Within HSE06 on r2SCAN geometries, an O atom (bonded to 1 In and 2 Ga; 3.87 Å from the defect) at interstitial H (charge -1; as H on metal; nearest metals Ga at 1.7 Å, Ga at 2.0 Å, Zn at 2.9 Å, Ga at 2.9 Å and Ga at 3.4 Å) in amorphous InGaZnO4 of low density (5.53 g/cm³) (remark: such values missed their lab check; a learned potential made the glass; usually not the lowest form at this charge; includes a lasting rearrangement of the glass; the sign means little, as η is near 1) is found to have an electric quadrupole coupling constant C_Q of the O-17 nucleus of -3.85 MHz.